DFT results

Task: estimate the rev-vdW-DF2 result for the reaction Ni(tmeda)Cl2* + AlH2* → Ni(tmeda)Cl* + AlH2Cl* on Al-terminated Ni2Al3(10-11) (tmeda: tetramethylethylenediamine) (remark: a lower path, on which other bonds change too, may exist).
Answer: Ni-Cl bond length in the transition state (breaking bond) 3.21 Å, d(Cl–Al) at the transition state for the incipient bond 2.80 Å, imaginary frequency of the transition state (magnitude, rigid slab) 119 cm^-1, net Bader charge of the adsorbate at the transition state -3.47 e and ZPVE correction to the forward barrier height -0.01 eV